W(NtBu)2(NMe2)2 adsorbed on Si(110), with one H on each top Si atom (coverage 0.60 per nm², intact) was studied in r2SCAN+rVV10, where its deformation energy of the surface equals 0.01 eV, its deformation energy of the adsorbate equals 0.04 eV, its interaction energy of the deformed adsorbate and surface equals -0.68 eV and its nonlocal dispersion term of the adsorption energy equals -0.54 eV. TiCl<sub>4</sub>/hydroxylated α-Al<sub>2</sub>O<sub>3</sub>(0001), bridging OH density 15.3 nm⁻² (molecular adsorbate, areal density 0.73 nm⁻²) was studied in r2SCAN+rVV10, where its deformation energy of the surface equals 1.52 eV, its deformation energy of the adsorbate equals 3.76 eV, its interaction energy of the deformed adsorbate and surface equals -6.58 eV, its nonlocal dispersion term of the adsorption energy equals -0.57 eV, its zero-point energy change on adsorption equals 0.02 eV and its highest harmonic wavenumber of the adsorbate equals 375 cm-1. GaMe3 adsorbed on hydroxylated wurtzite ZnO(10-10), with 3.0 terminal OH, 3.0 bridging OH and 3.0 H2O per nm² (molecular adsorbate, areal density 0.75 nm⁻²) was studied in r2SCAN+rVV10 (remark: a bond of the surface opens), where its deformation energy of the surface equals 0.50 eV, its deformation energy of the adsorbate equals 0.28 eV, its interaction energy of the deformed adsorbate and surface equals -1.85 eV and its nonlocal dispersion term of the adsorption energy equals -0.36 eV. Within r2SCAN+rVV10, CF3COOH adsorbed on hydroxylated monoclinic ZrO2(-111), with 4.5 bridging OH per nm² (coverage 0.75 per nm², intact) (remark: at best metastable, as a reacted form is lower in r2SCAN+rVV10; a bond of the surface opens) is found to have a deformation energy of the surface of 1.67 eV, a deformation energy of the adsorbate of 1.92 eV, an interaction energy of the deformed adsorbate and surface of -5.16 eV and a nonlocal dispersion term of the adsorption energy of -0.45 eV. AlMe3 adsorbed on bare anatase TiO2(101) (molecular adsorbate, areal density 0.86 nm⁻²) was studied in r2SCAN+rVV10, where its deformation energy of the surface equals 0.55 eV, its deformation energy of the adsorbate equals 0.92 eV, its interaction energy of the deformed adsorbate and surface equals -3.12 eV and its nonlocal dispersion term of the adsorption energy equals -0.37 eV. SiH(NMe2)3 adsorbed on bare monoclinic HfO2(-111) (molecular adsorbate, areal density 0.76 nm⁻²) was studied in r2SCAN+rVV10, where its deformation energy of the surface equals 0.70 eV, its deformation energy of the adsorbate equals 2.61 eV, its interaction energy of the deformed adsorbate and surface equals -5.35 eV and its nonlocal dispersion term of the adsorption energy equals -0.91 eV. adsorbed N<sub>2</sub> on a dried amorphous SiO<sub>2</sub> surface having strained, exposed Si atoms and 1.4 free OH groups per nm² (molecular adsorbate, areal density 0.69 nm⁻²) was studied in r2SCAN+rVV10 (remark: one small patch, and a learned potential made the glass; the surface is metastable, as it has a lower form), where its deformation energy of the surface equals 0.01 eV, its deformation energy of the adsorbate equals 0.00 eV, its interaction energy of the deformed adsorbate and surface equals -0.21 eV, its nonlocal dispersion term of the adsorption energy equals -0.11 eV, its zero-point energy change on adsorption equals 0.02 eV and its highest harmonic wavenumber of the adsorbate equals 2430 cm-1. Within r2SCAN+rVV10, HfCp(NMe2)3 adsorbed on TiN(111), with a full layer of O in the places of the next N (molecular adsorbate, areal density 0.68 nm⁻²) (remark: an idealized termination; a bond of the surface opens) is found to have a deformation energy of the surface of 1.49 eV, a deformation energy of the adsorbate of 0.75 eV, an interaction energy of the deformed adsorbate and surface of -4.24 eV and a nonlocal dispersion term of the adsorption energy of -0.74 eV. Within r2SCAN+rVV10, hexafluoroacetylacetone (enol) adsorbed on AlN(0001), with NH2 on three in four of the top Al atoms and NH3 on the rest (molecular adsorbate, areal density 1.00 nm⁻²) (remark: the slab has an unscreened polarization field; at best metastable, as a reacted form is lower in r2SCAN+rVV10) is found to have a deformation energy of the surface of 0.02 eV, a deformation energy of the adsorbate of 0.03 eV, an interaction energy of the deformed adsorbate and surface of -0.77 eV and a nonlocal dispersion term of the adsorption energy of -0.46 eV. (1,3-cyclohexadiene)(methylcyclopentadienyl)iridium adsorbed on bare Cu(111) (molecular adsorbate, areal density 0.67 nm⁻²) was studied in r2SCAN+rVV10, where its deformation energy of the surface equals 0.01 eV, its deformation energy of the adsorbate equals 0.02 eV, its interaction energy of the deformed adsorbate and surface equals -0.97 eV and its nonlocal dispersion term of the adsorption energy equals -0.58 eV. HCl adsorbed on GaN(0001), Cl-terminated at θ = 3/4 with respect to top Ga (molecular adsorbate, areal density 0.95 nm⁻²) was studied in r2SCAN+rVV10 (remark: the slab has an unscreened polarization field), where its deformation energy of the surface equals 0.00 eV, its deformation energy of the adsorbate equals 0.00 eV, its interaction energy of the deformed adsorbate and surface equals -0.20 eV, its nonlocal dispersion term of the adsorption energy equals -0.09 eV, its zero-point energy change on adsorption equals 0.03 eV and its highest harmonic wavenumber of the adsorbate equals 2874 cm-1. Ru(EtCp)2 adsorbed on bare Co(0001) (molecular adsorbate, areal density 0.68 nm⁻²) was studied in r2SCAN+rVV10, where its deformation energy of the surface equals 0.08 eV, its deformation energy of the adsorbate equals 0.42 eV, its interaction energy of the deformed adsorbate and surface equals -1.77 eV and its nonlocal dispersion term of the adsorption energy equals -0.90 eV. Within r2SCAN+rVV10, HBr adsorbed on H-terminated 4H-SiC(0001), with one H on each top Si atom (molecular adsorbate, areal density 1.02 nm⁻²) is found to have a deformation energy of the surface of 0.00 eV, a deformation energy of the adsorbate of 0.00 eV, an interaction energy of the deformed adsorbate and surface of -0.13 eV, a nonlocal dispersion term of the adsorption energy of -0.09 eV, a zero-point energy change on adsorption of 0.02 eV and a highest harmonic wavenumber of the adsorbate of 2548 cm-1. pyridine adsorbed on a free sheet of graphene (molecular adsorbate, areal density 0.77 nm⁻²) was studied in r2SCAN+rVV10, where its deformation energy of the surface equals 0.00 eV, its deformation energy of the adsorbate equals 0.00 eV, its interaction energy of the deformed adsorbate and surface equals -0.44 eV and its nonlocal dispersion term of the adsorption energy equals -0.28 eV. Within r2SCAN+rVV10, 1,2,4-triazole adsorbed on bare β-Mo2N(001) (coverage 0.69 per nm², intact) (remark: the surface is metastable, as it has a lower form) is found to have a deformation energy of the surface of 0.38 eV, a deformation energy of the adsorbate of 2.79 eV, an interaction energy of the deformed adsorbate and surface of -5.40 eV and a nonlocal dispersion term of the adsorption energy of -0.52 eV. Within r2SCAN+rVV10, enolic acetylacetone (acacH) on clean Ru(0001) (molecular adsorbate, areal density 0.99 nm⁻²) is found to have a deformation energy of the surface of 0.29 eV, a deformation energy of the adsorbate of 1.40 eV, an interaction energy of the deformed adsorbate and surface of -3.83 eV and a nonlocal dispersion term of the adsorption energy of -0.82 eV. Within r2SCAN+rVV10, XeF<sub>2</sub> adsorbed on β-Si<sub>3</sub>N<sub>4</sub>(0001) carrying 6.0 F atoms and 6.0 NH groups per square nanometre (molecular adsorbate, areal density 0.67 nm⁻²) (remark: at best metastable, as a reacted form is lower in r2SCAN+rVV10) is found to have a deformation energy of the surface of 0.04 eV, a deformation energy of the adsorbate of 0.01 eV, an interaction energy of the deformed adsorbate and surface of -0.51 eV, a nonlocal dispersion term of the adsorption energy of -0.19 eV, a zero-point energy change on adsorption of 0.01 eV and a highest harmonic wavenumber of the adsorbate of 549 cm-1.